PBEsol ΔSCF on r2SCAN+rVV10 geometries gives a C atom (bonded to 2 H, N and C) of intact adsorbed BuNH2 on dehydrated a-SiO2 surface carrying free OH groups (1.4 per nm²) alongside strained, exposed Si atoms (coverage 0.69 per nm²) (remark: not checked against measurements; one small patch, and a learned potential made the glass; the surface is metastable, as it has a lower form) a core-level C 1s binding-energy shift (relative to C bonded to 2 H, N and C in gaseous BuNH2) of 1.17 eV. HSE06 ΔSCF on r2SCAN+rVV10 geometries predicts that a C atom (in C5H3F6O2; bonded to H and 2 C) of reacted hexafluoroacetylacetone (enol) (turned into C5H3F6O2 (with H from the slab, on Si)) on hydrogen-passivated Si(111) surface with one H per outermost Si atom (coverage 0.87 per nm²) (remark: not checked against measurements; other products may be lower) has a C 1s binding energy shift vs. C bound to H and 2 C in gaseous hexafluoroacetylacetone of -2.35 eV. RPBE ΔSCF on r2SCAN+rVV10 geometries gives a C atom (in C5H5Mg; bonded to H, 2 C and Mg; one of 5 alike) of reacted MgCp2 (split into C5H5Mg (on Al and Ru) and C5H5 (on Ru)) on bare RuAl(110) (coverage 1.00 per nm²) (remark: not checked against measurements; other products may be lower; a charge-transfer final state, so the main line may lie higher) a core-level C 1s binding-energy shift (relative to C bonded to H, 2 C and Mg in gaseous MgCp2, after adding the adsorbate-free surface's work function) of -1.05 eV. r2SCAN ΔSCF on r2SCAN+rVV10 geometries predicts that a C atom (bonded to 3 H and N; one of 8 alike) of intact adsorbed Mo(NMe2)4 on Ru(0001)-p(2×2)-O (θ = 1/4, hcp sites) (coverage 0.99 per nm²) (remark: not checked against measurements; partly dissociated, with a bond stretched by over 18%) has a core-level C 1s binding-energy shift (relative to C bonded to 3 H and N in gaseous Mo(NMe2)4, after adding the adsorbate-free surface's work function) of -0.45 eV, an initial-state part of the C 1s shift (relative to C bonded to 3 H and N in gaseous Mo(NMe2)4, after adding the adsorbate-free surface's work function) of 1.40 eV and a final-state (screening) part of the C 1s shift (relative to C bonded to 3 H and N in gaseous Mo(NMe2)4, after adding the adsorbate-free surface's work function) of -1.85 eV. r2SCAN ΔSCF predicts that P on C's site next to a vacancy of C in 4H-SiC (P63mc) (4H polytype, charge +1, on the C site with 4 Si at 1.89 Å and the C site with 4 Si at 1.88 to 1.90 Å, atom: C with 4 Si at 1.89 to 1.96 Å, 3.0 Å from the defect) (remark: such values missed their lab check) has a C 1s core-level shift relative to the same site in the perfect crystal of 0.62 eV, a C 1s core-level binding energy shift relative to the average over C sites in the perfect crystal of 0.65 eV, an initial-state contribution to the C 1s core-level shift relative to the same site in the perfect crystal of 0.82 eV and a screening contribution to the C 1s binding-energy shift with respect to the corresponding site in the pristine crystal of -0.20 eV. HSE06 ΔSCF on r2SCAN+rVV10 geometries gives a C atom (bonded to O and 2 C; one of 2 alike) of intact adsorbed acetylacetone (enol) on amorphous HfO2 with 6.7 OH per nm² (coverage 0.84 per nm²) (remark: not checked against measurements; one small patch, and a learned potential made the glass; less sure, as electrons probably drifted into a level that the hole pulls down) a C 1s core-level binding energy shift ΔE_B referenced to C bonded to O and 2 C in the free Hacac molecule (1.25, 1.43 and 1.50 Å from its heavy neighbors) of -0.49 eV. HSE06 ΔSCF on r2SCAN+rVV10 geometries predicts that a C atom (bonded to H, C and N; 1.0 Å above the adsorbate-free surface's top heavy atom) of intact adsorbed imidazole on amorphous Al2O3 with 7.2 OH groups/nm² (coverage 0.90 per nm²) (remark: not checked against measurements; one small patch, and a learned potential made the glass; the surface is metastable, as it has a lower form) has a core-level C 1s binding-energy shift (relative to C bonded to H, C and N in gaseous imidazole, 1.37 and 1.37 Å from its heavy neighbours) of 0.66 eV. r2SCAN ΔSCF on r2SCAN+rVV10 geometries predicts that a C atom (bonded to 3 H and C) of intact adsorbed EtOH on Ir(111) with one fcc-bound O atom per four top-layer Ir atoms (2×2 periodicity) (coverage 0.98 per nm²) (remark: not checked against measurements) has a core-level C 1s binding-energy shift (relative to C bonded to 3 H and C in gaseous EtOH, after adding the adsorbate-free surface's work function) of -0.65 eV, an initial-state part of the C 1s shift (relative to C bonded to 3 H and C in gaseous EtOH, after adding the adsorbate-free surface's work function) of 1.23 eV and a final-state (screening) part of the C 1s shift (relative to C bonded to 3 H and C in gaseous EtOH, after adding the adsorbate-free surface's work function) of -1.88 eV. r2SCAN ΔSCF on r2SCAN+rVV10 geometries gives a C atom (bonded to 3 H and Si; one of 3 alike) of intact adsorbed SiMe3Cl on bare (0001)-oriented β-Si3N4 surface (coverage 0.67 per nm²) (remark: not checked against measurements; the surface is metastable, as it has a lower form; at best metastable, as a reacted form is lower) a C 1s core-level shift with respect to C bound to 3 H and Si in gaseous trimethylchlorosilane of 0.47 eV, an initial-state part of the C 1s shift (relative to C bonded to 3 H and Si in gaseous SiMe3Cl) of 1.36 eV and a final-state (screening) part of the C 1s shift (relative to C bonded to 3 H and Si in gaseous SiMe3Cl) of -0.89 eV. r2SCAN ΔSCF on r2SCAN+rVV10 geometries gives a C atom (in C2H6N; bonded to 3 H and N; one of 2 alike) of reacted SiH(NMe2)3 (split into C4H13N2Si (on Al and N) and C2H6N (on Al)) on bare AlN(10-10) surface (coverage 1.08 per nm²) (remark: not checked against measurements; other products may be lower) a C 1s XPS chemical shift vs. gas-phase SiH[N(CH3)2]3 (C bonded to 3 H and N) of -0.98 eV, a C 1s XPS binding energy shift due to initial-state effects, relative to C attached to 3 H and N in 3DMAS vapor of 0.40 eV and a final-state (screening) part of the C 1s shift (relative to C bonded to 3 H and N in gaseous SiH(NMe2)3) of -1.38 eV. r2SCAN ΔSCF on r2SCAN+rVV10 geometries predicts that a C atom (in C4H10AlO; bonded to H, O and 2 C) of reacted AlMe2(OiPr) (split into C4H10AlO (on Mo) and CH3 (on Mo)) on clean Mo(110) (coverage 0.89 per nm²) (remark: not checked against measurements; other products may be lower) has a core-level C 1s binding-energy shift (relative to C bonded to H, O and 2 C in gaseous AlMe2(OiPr), after adding the adsorbate-free surface's work function) of -0.53 eV, an initial-state part of the C 1s shift (relative to C bonded to H, O and 2 C in gaseous AlMe2(OiPr), after adding the adsorbate-free surface's work function) of 1.75 eV and a final-state (screening) part of the C 1s shift (relative to C bonded to H, O and 2 C in gaseous AlMe2(OiPr), after adding the adsorbate-free surface's work function) of -2.28 eV. r2SCAN ΔSCF on r2SCAN+rVV10 geometries gives a C atom (in C2H5Zn; bonded to 2 H, C and Zn) of reacted ZnEt2 (split into C2H5Zn (on W) and C2H5 (on W)) on clean W(110) (coverage 0.88 per nm²) (remark: not checked against measurements; other products may be lower) a core-level C 1s binding-energy shift (relative to C bonded to 2 H, C and Zn in gaseous ZnEt2, after adding the adsorbate-free surface's work function) of -1.42 eV, an initial-state part of the C 1s shift (relative to C bonded to 2 H, C and Zn in gaseous ZnEt2, after adding the adsorbate-free surface's work function) of 0.72 eV and a final-state (screening) part of the C 1s shift (relative to C bonded to 2 H, C and Zn in gaseous ZnEt2, after adding the adsorbate-free surface's work function) of -2.14 eV. RPBE ΔSCF on r2SCAN+rVV10 geometries predicts that a C atom (bonded to 2 H, O and C; one of 2 alike) of intact adsorbed ethylene glycol on clean Cu(111) (coverage 1.14 per nm²) (remark: not checked against measurements) has a core-level C 1s binding-energy shift (relative to C bonded to 2 H, O and C in gaseous glycol, after adding the adsorbate-free surface's work function) of -1.69 eV. PBEsol ΔSCF on r2SCAN+rVV10 geometries predicts that a C atom (bonded to 3 H and Si; one of 3 alike) of intact adsorbed SiMe3(OMe) on clean Rh(111) (coverage 1.01 per nm²) (remark: not checked against measurements) has a core-level C 1s binding-energy shift (relative to C bonded to 3 H and Si in gaseous SiMe3(OMe), after adding the adsorbate-free surface's work function) of -0.84 eV. RPBE ΔSCF on r2SCAN+rVV10 geometries predicts that a C atom (bonded to 2 H, C and Al; one of 2 alike) of intact adsorbed AlEt3 on adsorbate-free (111) surface of CoSi2 with Si/Co/Si as its top three atomic layers (coverage 0.91 per nm²) (remark: not checked against measurements; at best metastable, as a reacted form is lower) has a core-level C 1s binding-energy shift (relative to C bonded to 2 H, C and Al in gaseous AlEt3, after adding the adsorbate-free surface's work function) of -1.35 eV. HSE06 ΔSCF on r2SCAN+rVV10 geometries predicts that a C atom (in C2H5Zn; bonded to 2 H, C and Zn) of reacted ZnEt2 (split into C2H5Zn (on As) and C2H5 (on Ga)) on bare GaAs(110) surface (coverage 0.74 per nm²) (remark: not checked against measurements; other products may be lower) has a core-level C 1s binding-energy shift (relative to C bonded to 2 H, C and Zn in gaseous ZnEt2) of -0.86 eV. RPBE ΔSCF on r2SCAN+rVV10 geometries predicts that a C atom (bonded to 2 H, C and Al; one of 3 alike) of intact adsorbed AlEt3 on TiN(111), with a full layer of O in the places of the next N, and H on one O in three (coverage 1.08 per nm²) (remark: not checked against measurements; an idealized termination; the hole is probably overscreened in this small cell) has a core-level C 1s binding-energy shift (relative to C bonded to 2 H, C and Al in gaseous AlEt3, after adding the adsorbate-free surface's work function) of -2.30 eV. r2SCAN ΔSCF on HSE06 geometries gives a C atom (bonded to 3 Si at 1.87 to 1.90 Å and 1 Al at 1.99 Å; 3.0 Å from the defect's centre; 0.8 Å into the 4H-SiC from the interface at the C face (000-1) of 4H-SiC) at a C dangling bond (backed by three Si) (charge 0; spin moment 1 μB; 1.1 Å into the 4H-SiC from the interface at the C face (000-1) of 4H-SiC) in a stack of Al2O3/4H-SiC(0001) (remark: atoms' shifts narrowly missed their lab check; one small model of the interface; the mean of any spin-split line) a shift in the carbon 1s core-electron binding energy from its mean inside the pristine 4H-SiC of 0.08 eV. HSE06 ΔSCF on r2SCAN+rVV10 geometries gives a C atom (in C9H21O6Ti; bonded to 3 H and C; one of 6 alike) of the adsorbed product of the step O-Ti(OiPr)3* + O3 → O-Ti(OiPr)2(OCMe2-OOOH)* (earlier: Ti(OiPr)4 binds at O-H and loses OiPr as iPrOH) on hydroxylated anatase TiO2(001), with 4.7 terminal OH per nm² (coverage 0.78 per nm²) (remark: not checked against measurements; the real surface's full reconstruction is left out; the product may have lower forms) a core-level C 1s binding-energy shift (relative to C bonded to 3 H and C in gaseous Ti(OiPr)4) of -0.30 eV.